(001)-oriented Hf2CrN3 surface [No. 71], 18.4 Å film; r2SCAN meta-GGA; work function 3.79 eV
(10-10)-oriented ScHf2N3 surface [No. 164], 8.2 Å film; HSE06 hybrid DFT; work function 4.13 eV
NbV2Ga2 [C2/m], (001) surface, 14.5 Å film; HSE06 hybrid DFT (remark: doubtful: the cells may be in different spin or electronic states, so their differences needn't come from the stated change); work function 3.26 eV
BaPdSn [P213], (001) surface, 7.1 Å film; HISS; work function 3.36 eV
(0001)-oriented NbNi3 surface [No. 166], 12.8 Å film; DFT (PBEsol); work function 4.97 eV
(101)-oriented V5Cr4Zn surface [No. 123], 8.6 Å film; r2SCAN+rVV10; work function 3.90 eV
(001)-oriented NiAu2 surface [No. 12], 6.7 Å film; HISS (remark: doubtful); work function 4.74 eV
Fe3PtNi2, film, in (110) orientation,, about 7 Å thick (on the ordered crystal's own axes), with W for the outermost Fe; r2SCAN meta-GGA; work function 4.72 eV
(10-10)-oriented WTiC2 surface [No. 157], 5.9 Å film; r2SCAN+SOC; work function 5.11 eV
(100)-oriented Rh3Cu7 surface [No. 12], 12.9 Å film; HSE06 hybrid DFT; work function 4.36 eV
(001)-oriented Ba4TeI4 surface [No. 12], 10.3 Å film; BLYP; work function 1.70 eV
(110)-oriented Ti6C3N2 surface [No. 12], 4.3 Å film; SG4; work function 2.86 eV